Simulation summary

Compound	Space group	Method	Remark	Result
RhMg₄Sc₅	P4/mmm	DFT-r2SCAN	-	mean field temperature 117 K; Curie Weiss temperature 107 K
Tb₅S₇	C2/m	DFT-r2SCAN	-	formation energy -2.40 eV/atom
Au₃KRb₂As₂	R3̄m	r2SCAN+rVV10	-	nearest neighbours (Au–As) 2.50 Å; nearest neighbours (Rb–As) 3.35 Å; nearest neighbours (K–Au) 3.86 Å
CoKSbF₆	P3	r2SCAN+U shifted to the HSE06 gap	-	refractive index at long wavelengths 1.60; electronic permittivity 2.56; refractive index at 589 nm 1.62; birefringence at long wavelengths 0.082; birefringence at 589 nm 0.090; Abbe number 42
GaAl7N8	Cm	DFT-r2SCAN	-	bulk over shear modulus 1.61; longitudinal sound speed 10.2 km/s; transverse sound speed 5.96 km/s; mean sound speed 6.61 km/s; Debye temperature 898 K; minimum lattice thermal conductivity 2.6 W/(m K)
MgRhAs	P-62m	DFT-r2SCAN	-	resistivity times mean free path along worst axis 87.1 ×10⁻¹⁶ Ω m²
HgP₂	P3̄m1	r2SCAN+rVV10	-	elastic constant (C11) 122 GPa; elastic constant (C12) 20.5 GPa; elastic constant (C13) 10.0 GPa; elastic constant (C33) 36.1 GPa; elastic constant (C44) 2.9 GPa; elastic constant (C14) -3.9 GPa
Mn2Fe	I4/mmm	DFT-r2SCAN	-	states at the Fermi level per eV per atom of its element (Mn 3d) 0.74; states at the Fermi level per eV per atom of its element (Fe 3d) 0.72
BeCdS₂	Pmc2₁	DFT-r2SCAN	-	bulk modulus 75 GPa
Sc2MgPd4Al	R-3m	DFT-r2SCAN	-	states at the Fermi level 0.52 per eV per atom
NiAgIn	Cmcm	DFT-r2SCAN	metallic, and in good metals electrons carry most of the heat	bulk over shear modulus 3.26; longitudinal sound speed 4.06 km/s; transverse sound speed 1.89 km/s; mean sound speed 2.13 km/s; Debye temperature 252 K; minimum lattice thermal conductivity 0.69 W/(m K)
HfFr₄Te₄	I4̄2m	r2SCAN+rVV10	-	mean electron effective mass 1.00 m_e
ZnTa₄Ge	P4/mcc	DFT-r2SCAN	-	nearest neighbours (Ge–Ge) 2.56 Å; nearest neighbours (Zn–Zn) 2.56 Å; nearest neighbours (Ta–Zn) 2.66 Å
Au₄MgCa	C2/m	DFT-r2SCAN	-	width of hyperbolic range 0.00 eV; mean interband ε2 from 800 to 2500 nm 25
Zn3B7O13Cl	F-43c	DFT-r2SCAN	-	formation energy -2.34 eV/atom
InGa6Sn	Amm2	DFT-r2SCAN	-	electrons per atom (filled shells, In 5s) 1.1; band centre from the Fermi level (filled shells, In 5s) -4.94 eV; electrons per atom (filled shells, In 5p) 1.7; band centre from the Fermi level (filled shells, In 5p) -4.25 eV; electrons per atom (filled shells, Ga 4s) 1.2; band centre from the Fermi level (filled shells, Ga 4s) -5.55 eV
Ir₂Ru	Immm	DFT-r2SCAN	-	reflectance (450 nm) 75 %; reflectance (550 nm) 75 %; reflectance (633 nm) 76 %; reflectance (650 nm) 76 %
MnNiCa₃O₆	R3̄c	DFT-HSE06	-	theoretical band gap 4.08 eV
ZnNi₃Mg₂	P6₃/mmc	DFT-r2SCAN	-	plasma frequency 4.18 eV; rms Fermi velocity 3.57 ×10⁵ m/s; resistivity times mean free path 10.7 ×10⁻¹⁶ Ω m²; lowest plasma frequency 3.65 eV; highest plasma frequency 5.07 eV; resistivity times mean free path along best axis 7.60 ×10⁻¹⁶ Ω m²
C₁₄H₂₀ClN	P2₁	r2SCAN+rVV10	-	distance to the next valence band 0.12 eV
SnMnF₆	Fm3̄m	r2SCAN+U	-	electrons per atom (filled shells, Mn 3d) 5.1; band centre from the valence band top (filled shells, Mn 3d) -1.60 eV; electrons per atom (filled shells, Sn 5s) 0.5; band centre from the valence band top (filled shells, Sn 5s) -8.40 eV; electrons per atom (filled shells, Sn 5p) 0.6; band centre from the valence band top (filled shells, Sn 5p) -5.81 eV
C₁₀H₆CoN₆NaO₈	P1̄	r2SCAN+rVV10	-	field gradient Vzz (Na) -0.64 ×10²¹ V/m²; field gradient's asymmetry (Na) 0.82; quadrupole coupling size (Na) 1.62 MHz; highest NQR line (Na) 0.897 MHz; field gradient Vzz (Co) 1.92 ×10²¹ V/m²; field gradient's asymmetry (Co) 0.80
Fe₂K₃O₄	Fdd2	r2SCAN+U	-	formation energy -1.63 eV/atom
Sn₁₂Pt₄Sr	Im3̄	DFT-r2SCAN	-	colour CIELAB (L*) 79; colour CIELAB (a*) -3; colour CIELAB (b*) -3; colour CIELAB (C*) 5